{"compound": "BaSrO2", "space_group": "R-3m", "system": "Ba on Sr's site", "method": "r2SCAN with HSE06 band edges", "unpaired electrons (charge +1)": 1, "unpaired electrons (charge 0)": 0.00}
{"compound": "CaGa2Se4", "space_group": "#97", "system": "native Ga interstitial", "method": "r2SCAN+rVV10 with HSE06 band edges", "unpaired electrons (charge +3)": 0.00, "unpaired electrons (charge +2)": 1, "unpaired electrons (charge +1)": 0.00}
{"compound": "orthorhombic-I ZrO2", "system": "F substituting for O, Wyckoff position 8c at (0.13, 0.71, 0.37)", "method": "r2SCAN with HSE06 band edges", "remark": "further charges may be stable", "unpaired electrons (charge +1)": 0.00, "unpaired electrons (charge 0)": 1}
{"compound": "K4SnO4", "space_group": "#2", "system": "native O interstitial", "method": "r2SCAN with HSE06 band edges", "unpaired electrons (charge +1)": 1, "unpaired electrons (charge 0)": 0.00, "unpaired electrons (charge -1)": 1, "unpaired electrons (charge -2)": 0.00}
{"compound": "LaAsO4", "space_group": "#88", "system": "vacant As site", "method": "r2SCAN with HSE06 band edges", "remark": "further charges may be stable", "unpaired electrons (charge +3)": 2, "unpaired electrons (charge +2)": 1, "unpaired electrons (charge +1)": 0.00, "unpaired electrons (charge 0)": 1, "unpaired electrons (charge -2)": 1, "unpaired electrons (charge -5)": 0.00}
{"compound": "grossite (CaAl4O7)", "system": "Cl substituting for O, 8f (0.12, 0.25, 0.65)", "method": "r2SCAN with HSE06 band edges", "unpaired electrons (charge +1)": 0.00, "unpaired electrons (charge 0)": 1, "unpaired electrons (charge -1)": 0.00}
{"compound": "Cu2SiSeS2", "space_group": "#44", "system": "vacant Se site", "method": "r2SCAN with HSE06 band edges", "remark": "further charges may be stable", "unpaired electrons (charge -1)": 1, "unpaired electrons (charge -2)": 0.00}
{"compound": "CuAu-ordered InGaP2", "space_group": "#115", "system": "Cr substituting for Ga", "method": "r2SCAN with HSE06 band edges", "unpaired electrons (charge +1)": 2, "unpaired electrons (charge 0)": 3, "unpaired electrons (charge -1)": 4}
{"compound": "wolframite-type ScTaO4", "system": "vacant Ta site", "method": "r2SCAN with HSE06 band edges", "remark": "further charges may be stable", "unpaired electrons (charge 0)": 1, "unpaired electrons (charge -1)": 0.00, "unpaired electrons (charge -2)": 1, "unpaired electrons (charge -5)": 0.00}
{"compound": "BaBiSbO6", "space_group": "#163", "system": "F substituting for O", "method": "r2SCAN with HSE06 band edges", "remark": "further charges may be stable", "unpaired electrons (charge +1)": 0.00, "unpaired electrons (charge 0)": 1}
{"compound": "Cu2B2SeS3", "space_group": "#5", "system": "F substituting for Se", "method": "r2SCAN with HSE06 band edges", "unpaired electrons (charge +1)": 0.00, "unpaired electrons (charge 0)": 1, "unpaired electrons (charge -1)": 0.00, "unpaired electrons (charge -2)": 1, "unpaired electrons (charge -3)": 0.00}
{"compound": "BeCdSi2P4", "space_group": "#82", "system": "Be-on-Si antisite defect, site 2b, x/a = 0, y/b = 0, z/c = 0.5", "method": "r2SCAN with HSE06 band edges", "remark": "further charges may be stable", "unpaired electrons (charge 0)": 0.00, "unpaired electrons (charge -1)": 1, "unpaired electrons (charge -2)": 0.00}